Compound  Symmetry  Method  Atomic volume [A^3/atom]
LaRb3F6  P21/c, #14  DFT (r2SCAN)  22.3